Calculated properties

wurtzite AlN (P63mc), -1.5% uniaxial strain along [1-100] | GGA-PBEsol | hole mass (harmonic mean over directions) 0.702 m_e | energy relative to the unstrained cell 2.380 meV/atom | uniaxial stress, positive in tension -4.740 GPa
antifluorite Rb$_{2}$Se, -1.2% (001) biaxial strain | GGA-PBEsol (remark: doubtful) | hole mass (harmonic mean over directions) 2.247 m_e
wurtzite BeO (P6$_{3}$mc) | WC | hole mass (harmonic mean over directions) 0.897 m_e
rocksalt SrO (Fm$\bar{3}$m), -1% (111) biaxial strain | PBEsol+D3(BJ) (remark: doubtful) | hole mass (harmonic mean over directions) 0.806 m_e